First-principles data

Q: What does a collision-limit estimate on PBE0-D3(BJ) give for the gas-phase reaction V(NHtBu)4 → V(NHtBu)3 + NHtBu (remark: not checked against measurements)?
A: The upper bound on log10(k∞/s⁻¹) at 200 °C is -11.3, the upper bound on log10(k∞/s⁻¹) at 300 °C is -5.7 and the upper bound on log10(k∞/s⁻¹) at 400 °C is -1.7.

Task: estimate the r2SCAN with semicore states result for an O atom (bonded to 2 In and 2 Zn at 1.97 to 2.18 Å) in amorphous InGaZnO4 of low density (5.53 g/cm³) (defect-free, quenched sample 2) (remark: such values missed their lab check; a learned potential made the glass; the sign means little, as η is near 1).
Answer: NQCC C_Q for ¹⁷O -2.70 MHz

Task: estimate the HSE06 result for the vacancy–silicon complex (V_Zn–Si_Zn) in ZnO (ground-state structure at each charge state q) (remark: not checked against measurements).
Answer: defect relaxation volume in charge state +1 at EF = E_VBM 0.5 Å^3, relaxation volume in charge state +1 with the Fermi level at the conduction band minimum 3.1 Å^3, dE_f/dε_∥ ((001) biaxial strain, tension positive, charge state +1, EF = E_VBM) -37 meV/%, lowest slope of formation energy vs. tensile strain among defect orientations, uniaxial stress along [100], charge +1, Fermi level at the valence band maximum -35 meV/% and max ∂E_form/∂ε for [100] uniaxial stress, tension positive, maximum taken over orientations, charge state q = +1, εF = VBM 11 meV/%

Q: What does B3LYP-D4/C-PCM give for the splitting of the Ge–H bond in Ge(GeH₃)₃–H (a cluster mimicking Ge) on reaction with HF under aqueous conditions (reactants plus 3 explicit H2O, etchant conc. 1 M, direct non-adduct route) (remark: this method missed its lab check; ωB97M-V's barriers for Ge and SiGe are far above those from measured etch rates)?
A: The ΔG at 25 °C from the lower to the upper of the two points defining the ωB97M-V barrier is 146.6 kJ mol⁻¹.

Task: estimate the r2SCAN+rVV10 with HSE06 band edges result for interstitial Pd in α-GeTe in R3m (remark: a lower state may be missing; a further charge may be stable; this method missed its lab check).
Answer: only stable charge state q 0.00 e

Task: estimate the harmonic transition-state theory on rev-vdW-DF2 result for Mo(PF₂)₂(PF₃)₃* dissociation into Mo(PF₂)₂(PF₃)₂* and PF₃* on Mo(110) (remark: this method missed its lab check on barriers; a bond is so stretched that an adsorbate may be little more than its pieces; the barrier may be too low, as DFT didn't follow the whole path).
Answer: log10 k_fwd (s⁻¹) at 200 °C 10.0, log10 k_fwd (s⁻¹) at 300 °C 10.5 and log10 k_fwd (s⁻¹) at 400 °C 10.8

Q: What does rev-vdW-DF2 give for I in place of one Co atom 3.0 Å below the Co/Si-terminated CoSi(100) surface (I relaxes off the site) (remark: metastable, as a structure with a displaced host atom lies over 1 eV lower)?
A: The I z-coordinate relative to the top atoms of the clean slab (positive towards vacuum) is -2.31 Å, the I off-centering distance is 0.90 Å, the distance between I and the closest Co atom is 2.39 Å, the distance between I and the closest Si atom is 2.54 Å, the Bader charge on I is -0.13 e and the Δr_max (host atoms) is 1.20 Å.

Task: estimate the r2SCAN ΔSCF on r2SCAN+rVV10 geometries result for an F atom (bonded to Si of the surface; F-surface Si 1.58 Å; one of 2 alike) of reacted NF3 (split into N (on Si) and 3 × F (on Si)) on Cl-terminated Si(100)-(2×1) (one Cl per dimer atom) (at a coverage of 0.85/nm²) (remark: not checked against measurements; other products may be lower).
Answer: F 1s core-electron binding energy shift (ΔCEBE) relative to F bound to N in an isolated NF₃ molecule -2.97 eV, F 1s CLS in the initial-state approximation, relative to F bonded to N in isolated NF₃ molecules -1.34 eV and F 1s core-level shift minus its initial-state part, relative to F bonded to N in gas-phase NF₃ -1.63 eV

Q: What does transition-state theory on rev-vdW-DF2 on r2SCAN+rVV10 geometries give for one H2 molecule in hydrogenated amorphous silicon nitride (SiN:H) with 20% H (modelled as Si44N62H26) (remark: not checked against measurements; the glass is a bond-switching model; uncertain by an order of magnitude or more; a real film may be far more permeable)?
A: The log10 of the permeability coefficient in mol/(m·s·Pa) at infinite dilution and 25 °C, median over 5 simulation cells is -31.3, the log10 of the permeability coefficient in mol/(m·s·Pa) at infinite dilution and 200 °C, median over 5 simulation cells is -24.8 and the log10 of the permeability coefficient in mol/(m·s·Pa) at infinite dilution and 400 °C, median over 5 simulation cells is -21.4.

Q: What does r2SCAN+rVV10 give for the removal of one surface atom as NO(g) on initially bare cubic TaN(100), after replacing 2.6 N per nm² by O (0.77 nm² cell) (remark: not checked against measurements; a rebuilt layer, which a real surface needn't reach; an upper bound; r2SCAN+rVV10's magnetism here may be an artefact; the starting surface has a lower form)?
A: The removal energy of the most easily removed site found, with surface species providing any ligands is 7.77 eV.

Task: estimate the r2SCAN+rVV10 result for CoCp2 adsorbed on bare AlN(10-10) (1.08 intact molecules per nm²) (remark: not checked against measurements; partly dissociated, with a bond stretched by over 18%; a dense layer's value rather than a lone molecule's; at best metastable, as a reacted form is lower in r2SCAN+rVV10).
Answer: E_ads (negative for stable adsorption) -1.78 eV

Q: What does HSE06 on r2SCAN geometries give for an O atom (bonded to 1 In, 1 Ga and 1 Zn; 3.24 Å from the defect) at an O vacancy (charge +2; the missing O was bonded to 1 In and 2 Ga; nearest metals Ga at 2.3 Å, In at 2.3 Å, Ga at 2.8 Å, Ga at 3.2 Å and Ga at 3.2 Å) in amorphous InGaZnO_x (In/Ga/Zn molar ratio 1/3/2) (remark: such values missed their lab check; a learned potential made the glass)?
A: The NQCC C_Q for ¹⁷O is 6.39 MHz.